First-principles data

Formula, System, Theory, Remark, "Δz(HfCl4, t = 44.04 fs) [Å]", "Δz(HfCl4, t = 104.04 fs) [Å]", "Δz(HfCl4, t = 170.04 fs) [Å]", "Δz(HfCl4, t = 254.04 fs) [Å]", "Δz(HfCl4, t = 353.03 fs) [Å]", "Δz(HfCl4, t = 458.03 fs) [Å]"
"initially clean amorphous HfO2 in which O is replaced by 2 Cl, 5.0 per square nanometre", "recoil ejection of HfCl4 from the surface, collective outward surface-normal recoil of 2.581 eV on HfCl4 with its co-shared ligands, 1 Hf-O, 1 Hf-Cl and 1 Cl-Hf substrate bonds, Hf 1.94 Å below the highest atom, 1.19 nm² cell, 0 K, one trajectory", r2SCAN molecular dynamics, "may be off, as the trajectory didn't conserve energy well; a learned potential made the glass", 0.51, 1.02, 1.51, 2.01, 2.51, 3.00